Calculated properties

one-shot HSE06 on r2SCAN+rVV10 orbitals and geometries run on T-phase (P42/nmc) Hf0.5Zr0.5O2 (112) film with 8 layers of metal ions and vacuum on both sides, indexed on a 3.6 × 3.6 × 5.2 Å cell, Hf and Zr in alternate planes, in-plane lattice relaxed, with areas as cut, bare (remark: not checked against measurements; the film left that phase as it relaxed, and what it became depends on the search; the k-mesh can miss a band edge) finished: average ionization potential of the two surfaces = 6.69 eV, Eea averaged over the two sides = 1.42 eV, calculated band-gap energy (counting any surface states) = 5.28 eV
r2SCAN+rVV10 run on T-phase (P42/nmc) HfO2 (112) film with 10 layers of metal ions and vacuum on both sides, indexed on a 3.6 × 3.6 × 5.2 Å cell, bare (remark: not checked against measurements; the film left that phase as it relaxed, and what it became depends on the search; the k-mesh can miss a band edge) finished: average ionization potential of the two surfaces = 5.85 eV, Eea averaged over the two sides = 1.59 eV, calculated band-gap energy (counting any surface states) = 4.26 eV